Compound	Case	Method	Remark	Dissolution energy with respect to a free Y atom [eV]
interstitial Y solute atom in hydrogen-containing amorphous silicon nitride (SiN:H, 20% H)	charge q = +3, E_F − E_VBM = E_g/2, mean of the per-cell minimum-energy sites	DD-PBE0 on r²SCAN geometries	not checked against measurements; the glass is a bond-switching model	-4.50